First-principles data

crystal  symmetry  case  theory  calculated band gap E_g [eV]  observed
cubic indium phosphide  F-43m, no. 216  -  PBE+D3(BJ)  0.65  band gap = 1.34 eV (zincblende, 300 K, direct)
rhombohedral zinc selenide  R3m, no. 160  on the lattice of ZnS  DFT (PBEsol)  1.90  unstrained ZnSe (zincblende, F-43m): band gap = 2.82 eV (direct)
orthorhombic Ba₂ZnBi₂  Ibam, no. 72  +3% biaxial strain in the (010) plane  PBEsol+D3(BJ)  0.00  -
orthorhombic WMoO₆  Cmcm, no. 63  Cmcm order with 100% unlike pairs  revPBE  0.26  -